| crystal | space group | case | functional | remark | result |
|---|---|---|---|---|---|
| TiV2O6 | Cm | - | r²SCAN+U+rVV10 | - | bulk elastic modulus 157 GPa |
| Nb5C4 | I4/m | - | r2SCAN | - | cell volume per atom 12 Å3/atom |
| M'-yttrium tantalate | P2/c | - | r²SCAN for the defects, against the other code's G0W0 band edges | - | p-type Fermi-level pinning energy relative to the G₀W₀ valence band maximum 1.61 eV; depth of the n-type pinning level below the G₀W₀ quasiparticle CBM 0.54 eV |
| ZnInAsSe | R3m | - | G₀W₀@r²SCAN (with r²SCAN's spin-orbit coupling added) | - | calculated spin-orbit-corrected G0W0 minimum direct gap 1.04 eV; calculated E_g,dir − E_g (G0W0+SOC) 0.00 eV |
| SrBe8Cd7Si16As32(110) surface | I-4 | - | r2SCAN | perhaps lowered by a distortion | specific surface energy 0.7 J m⁻² |
| Co2RuSn3 | Pmma | - | r2SCAN | - | ρ_calc 8.82 g/cm3; signed distance to the hull of all other phases (positive above) 110 meV atom⁻¹; cohesion energy 4.24 eV/atom; DOS at the Fermi level 0.46 per eV per atom |
| NbW8 | R-3 | slab: large | r2SCAN | - | H adsorption energy (r2SCAN) -0.94 eV; Cl adsorption energy (r2SCAN) -2.17 eV; r2SCAN adsorption energy of H relative to that of Cl 1.23 eV |
| Zr3Cd4(001) surface | I4/mmm | - | r²SCAN+rVV10 | - | specific surface energy 1.2 J m⁻² |
| NaGe2N3 | Cmc21 | - | HSE06 | - | enthalpy of formation -0.2 eV/atom |
| Ag2CuAsO4 | P1 | point defect H_{i} | the study of a defect (r²SCAN, against HSE06's band edges) | - | E_f(defect) at E_F = (E_V + E_C)/2 for the most favorable chemical potentials 0.82 eV |
| K2CuNbSe4 | Fddd | - | r²SCANh | - | calculated min. direct gap 2.67 eV; calculated band gap with SOC 2.49 eV; ρ_calc 3.87 g/cm3; signed distance to the hull of all other phases (positive above) -4 meV atom⁻¹ |
| ZrTi2N3 | Immm | - | r2SCAN | - | enthalpy of formation -1.9 eV/atom |
| InSb2S4I | C2/m | temperature: 300, carriers: holes, doping: 19 | strained cells' stresses (r²SCAN+rVV10) | - | longitudinal modulus used as AMSET input 51 GPa |
| BaInBi | Pnma | - | r²SCAN+rVV10 | - | bulk elastic modulus 29 GPa |
| InAsSe | Pnma | point defect V_{Se}⁰ | r²SCAN+rVV10 | - | net magnetic moment of the vacancy supercell relative to the pristine supercell 0.00 μB |
| Bi6UO12 | R-3 | - | DD-r²SCANH with spin-orbit coupling | - | calculated band-gap energy 3.3 eV |